lithium–oxygen neutral-atom pair in isolation, lowest state found, E(AB) − E(A) − E(B); scalar-relativistic CCSD(T) (remark: not checked against measurements); interatomic potential energy U(r) at r = 0.25 Å: 397.2 eV; interatomic potential energy U(r) at r = 0.3 Å: 259.9 eV; interatomic potential energy U(r) at r = 0.35 Å: 175.9 eV; interatomic potential energy U(r) at r = 0.4 Å: 123.0 eV; interatomic potential energy U(r) at r = 0.45 Å: 88.79 eV; interatomic potential energy U(r) at r = 0.5 Å: 66.22 eV
hydrogen–cobalt neutral-atom pair in isolation, lowest state found, E(AB) − E(A) − E(B); scalar-relativistic ωB97M-V (remark: not checked against measurements); interatomic potential energy U(r) at r = 0.6 Å: 31.61 eV; interatomic potential energy U(r) at r = 0.7 Å: 17.44 eV; interatomic potential energy U(r) at r = 0.8 Å: 9.444 eV; interatomic potential energy U(r) at r = 0.9 Å: 4.818 eV; interatomic potential energy U(r) at r = 1 Å: 1.719 eV; interatomic potential energy U(r) at r = 1.1 Å: -0.187 eV